First-principles data

transition-state theory on optB88-vdW//r2SCAN+rVV10 (no better than guessing on published processes) run on bare W(110) vs. a-SiO2 (4.1 OH/nm²), initial uptake of methoxo(methyl)bis(methylcyclopentadienyl)hafnium after the inhibitor acetic acid (100 Pa; a layer with a one-molecule gap in each cell wherever it stays), precursor partial pressure 10 Pa (remark: r2SCAN+rVV10 missed its lab check on sticking probabilities; first steps on ideal surfaces, not a film's selectivity; one patch of a glass that a learned potential made; the reference surface relaxed to a lower form; the slab has a lower form; this approach missed its lab check on selectivity; uptake on W(110) is rough) finished: log10 uptake rate on W(110) minus log10 uptake rate on SiO2 at 150 °C = -25.4